[LDA] GaInSb₂ [P3m1], -1% equibiaxial strain in (0001): lowest optical phonon at the zone centre (negative if imaginary) = 30.75 cm⁻¹
[LDA] TiS₂ [P3̄m1], +3% equibiaxial strain in (0001): lowest optical phonon at the zone centre (negative if imaginary) = 158.1 cm⁻¹
[PBE] spinel Cr₂ZnS₄: lowest optical phonon at the zone centre (negative if imaginary) = 123.1 cm⁻¹
[r2SCAN+rVV10] Al₂SeS [P6̄m2], with the lattice vectors of Ga₂SeS: lowest optical phonon at the zone centre (negative if imaginary) = 29.15 cm⁻¹
[MACE-MPA-0 (machine-learned potential)] Zr₂GaNaO₆ [P4/mmm]: lowest optical phonon at the zone centre (negative if imaginary) = -197.1 cm⁻¹
[PBE] BaGaSnH [P3m1]: lowest optical phonon at the zone centre (negative if imaginary) = 86.39 cm⁻¹
[PBEsol] LuScO3 [R3m], +3% uniaxial strain along [0001]: lowest optical phonon at the zone centre (negative if imaginary) = 115.0 cm⁻¹
[PET-MAD-S 1.6 (machine-learned potential)] In₄CuAg [I422], uniaxially strained by +3% along [001], zero transverse strain: lowest optical phonon at the zone centre (negative if imaginary) = 49.24 cm⁻¹